Simulation summary

[r2SCAN meta-GGA] TiWCr₄ in F-43m: formation energy from the elements = 0.1 eV atom⁻¹
[r2SCAN meta-GGA] VNiZn in Pmmn: formation energy from the elements = -0.1 eV atom⁻¹
[r2SCAN meta-GGA] NdRu₃B₂ in P6/mmm: formation energy from the elements = -0.4 eV atom⁻¹
[r2SCAN+U] BaCoO₃ (barium cobaltite) in C2: formation energy from the elements = -1.9 eV atom⁻¹
[r2SCAN meta-GGA] NaMgAlCl6 in P-31c: formation energy from the elements = -2.0 eV atom⁻¹
[r2SCAN+rVV10] C₁₀H₂₄Cl₃CuN in P-1: formation energy from the elements = -0.3 eV atom⁻¹
[r2SCAN+rVV10] C₁₄H₁₆N₁₀O₈S₂ in P-1: formation energy from the elements = -0.1 eV atom⁻¹
[r2SCAN meta-GGA] CoNiCuSi in F-43m: formation energy from the elements = -0.3 eV atom⁻¹
[r2SCAN+U] CsMn(HSO₄)(SO₄)·2H₂O in P1: formation energy from the elements = -1.6 eV atom⁻¹
[r2SCAN meta-GGA] HfZrAu₂Ga₂ in P-6m2: formation energy from the elements = -0.6 eV atom⁻¹
[r2SCAN meta-GGA] La2Pd3Ga4Sn in P-4m2: formation energy from the elements = -0.8 eV atom⁻¹
[r2SCAN meta-GGA] CaAg(SO₄)₂ in P-1: formation energy from the elements = -1.7 eV atom⁻¹
[r2SCAN meta-GGA] EuFeOSe in P4/nmm: formation energy from the elements = -1.8 eV atom⁻¹
[r2SCAN meta-GGA] Fe2Co2NiIrAl2 in P-4m2: formation energy from the elements = -0.5 eV atom⁻¹
[r2SCAN meta-GGA] HfTi₂AlN in Cmcm: formation energy from the elements = -1.1 eV atom⁻¹
[r2SCAN meta-GGA] MnCo5Ga2 in I4/mmm: formation energy from the elements = -0.1 eV atom⁻¹